formula  symmetry  functional  result
C20H22CuO4  P-1  r2SCAN+rVV10  calculated smallest valence-to-conduction band separation at the same k-point 1.78 eV
C16H10CuF6N2O2  P-1  r2SCAN+rVV10  calculated smallest valence-to-conduction band separation at the same k-point 1.50 eV
CoF6LiNa2  I4/m  HSE06  calculated smallest valence-to-conduction band separation at the same k-point 5.32 eV; calculated band gap in the presence of spin-orbit coupling 5.24 eV
CaMg2S3  P-3m1  HSE06  calculated smallest valence-to-conduction band separation at the same k-point 4.49 eV; calculated band gap in the presence of spin-orbit coupling 3.86 eV